DFT results

r2SCAN predicts that Mn substituting for Co in ScCoTiSi2 (space group C2/m) (1 in 6) has an electronic DOS in a window of about ±0.4 eV centered on the Fermi energy of 0.600 states/eV per atom. rVV10 gives the (110) facet of TcRb2Br2I4 (space group C2/m) (film 12.3 angstroms in thickness) an electronic DOS in a window of about ±0.2 eV centered on the Fermi energy of 1.406 states/eV per atom. r2SCAN gives Co5NiS8 (space group I-4m2) an electronic DOS in a window of about ±0.4 eV centered on the Fermi energy of 0.590 states/eV per atom. HSE06 predicts that the (111) facet of Ru6Hf2C (space group Fm-3m) (film 18.3 angstroms in thickness) (remark: doubtful: it includes the strain energy of another functional's geometry) has a specific surface energy of 2.8 J m⁻².